TiRuO3 (R-3); r2SCAN; cell volume per atom: 10 A^3/atom